| formula | symmetry | method | result |
|---|---|---|---|
| Na₂Li₂TiS₄ | I4̄2m | r2SCAN meta-GGA | energy of formation -1.49 eV/atom |
| Sr₂IrCu₃Ge₄ | P4̄m2 | r2SCAN meta-GGA | colour CIELAB (L*) 80; colour CIELAB (a*) 3; colour CIELAB (b*) 19; colour CIELAB (C*) 19 |
| YCoRh₂C | P4/mmm | r2SCAN meta-GGA | unscreened plasma energy of free electrons 1.76 eV; least unscreened plasma energy over polarisations 1.62 eV; lowest plasmon 11.72 eV; sunlight absorbed by an opaque piece 48 %; daylight through a 10 nm film 22 %; width of hyperbolic range 0.00 eV |
| Ba₂Ni₂Ge | R3̄m | r²SCAN+rVV10 | volume 27.3 Å³/atom |